Simulation summary

BaPbMo2O6 in Fm-3m | DFT (r2SCAN) | computed energy band gap 0.00 eV
GaAlBN3 in Imm2 | hybrid DFT (HSE06) | computed energy band gap 4.18 eV
PtAgCu2 in I4/mmm | DFT (PBEsol) | computed energy band gap 0.00 eV
ordered Ge0.5Si0.5C in P-6m2, under uniaxial strain of +1% in the [11-20] direction, other dimensions fixed | M11 | computed energy band gap 6.42 eV
InGa2AlSb4 in Amm2 | DFT (LDA) (remark: doubtful: the gap is so narrow that the bands may be crossed or inverted) | computed energy band gap 0.12 eV
Zn7Se4S2Te in Cm | hybrid DFT (HSE06) | computed energy band gap 1.86 eV
Cu2ZnGeTe3S in Cm | r2SCAN+rVV10 | computed energy band gap 0.00 eV
ordered AuGe0.5Si0.5S2 in Fmm2, lattice parameters set to Ag2GeSiS4 values | hybrid DFT (HSE06) | computed energy band gap 1.87 eV
TiIrSi in Pnma | DFT (LDA) | computed energy band gap 0.00 eV
Er2SbO2 in I4/mmm | hybrid DFT (HSE06) | computed energy band gap 0.00 eV
Co3Al2Ga in P-3m1 | hybrid DFT (HSE06) | computed energy band gap 0.00 eV
In2AlGaTe4 in I-42m | evGW0@r2SCAN | computed energy band gap 0.54 eV